Crystal, Symmetry, Theory, Calculated band gap [eV]
beta-Na2ThF6, -, DD-r2SCANH with spin-orbit coupling, 12.26
tetragonal As2 H1 Na5, "P4mm, no. 99", DD-r2SCANH with spin-orbit coupling, 1.45